mBJ predicts that Cd$_2$TlRbK$_2$Si$_2$S$_8$ (P222) has a hole eff. mass (directional harmonic avg.) of 2.173 mₑ. MS2 gives rock salt ZrN a near-Fermi-level density of states (DOS, window half-width ≈ 0.4 eV) of 0.319 states/eV per atom. r²SCAN gives Au$_{\mathrm{Rh}}$ in SnRhMg$_2$ (P6$_3$/mmc) (substituted fraction x = 1/8) a substitution energy E$_{sub}$ of 0.28 eV. HISS gives the CuCaO$_2$ (110) surface (Cmmm) (d$_{slab}$ = 13.5 Å) a near-Fermi-level density of states (DOS, window half-width ≈ 0.2 eV) of 0.163 states/eV per atom. optPBE-vdW predicts that Sb substituting for Cu in CuCNS (P63mc) (1 in 8) (remark: doubtful: it includes the strain energy of another functional's geometry) has a substitution energy E$_{sub}$ of 2.47 eV. r²SCAN predicts that SnGaAg$_2$Ba (P4/nmm) has a volume per atom of 25.2 Å³/atom. HSE gives Gd2ZnO4 (C2/m) a calculated maximum bandgap in the neighbourhood of the Fermi energy of 4.465 eV, a calculated E$_{LUMO}$ − E$_{HOMO}$ of 4.465 eV and a max. atomic spin moment m$_s$ of 6.927 Bohr magnetons. r²SCAN+D3(BJ)-ATM predicts that a 2D sheet of USeO$_5$ (P2$_1$/m) (1 ML) has a cleavage energy of 0.36 J/m². PET-OMat-S (machine-learned potential) predicts that Ni$_2$CoWMoSi$_4$ (Cm) has a formation energy from the elements of -0.09 eV atom⁻¹. HSE gives MgLiCsS$_2$ (C2/m) a calculated maximum bandgap in the neighbourhood of the Fermi energy of 4.224 eV and a calculated E$_{LUMO}$ − E$_{HOMO}$ of 4.224 eV. PET-OMat-S (machine-learned potential) predicts that AlNiRhY$_2$ (Imm2) has a softest optical mode frequency at q = 0 (negative if unstable) of 105.7 1/cm. HSE gives V$_{\mathrm{Se}}^{0}$ (site 1 of 3) in ZnSc$_6$Se$_5$ (C2/m) (relative to the pure elements, supercell of 36 atoms) (remark: doubtful: it includes the strain energy of another functional's geometry) a formation energy E$_f$ of 4.36 eV. HSE predicts that a thin (110)-oriented layer of MoWNbTa (thickness ≈ 9 Å, Co substituted for the outermost Mo) has a near-Fermi-level density of states (DOS, window half-width ≈ 0.2 eV) of 0.689 states/eV per atom. r²SCAN gives the (10-10) surface of BaRh2In (R-3m) (4.0 Å film) a near-Fermi-level density of states (DOS, window half-width ≈ 0.2 eV) of 0.563 states/eV per atom. GGA-PBEsol predicts that the Y$_3$Te$_2$Se (001) surface (I4/mmm) (d$_{slab}$ = 9.1 Å) has an E$_{surf}$ of 0.28 J/m². r²SCAN+D3(BJ)-ATM gives V$_{\mathrm{Zr}}^{0}$ in ZrCuBr$_6$ (C2) (32-atom host supercell) a net spin magnetisation per cell of 1.999 Bohr magnetons and a max. atomic spin moment m$_s$ of 0.479 Bohr magnetons.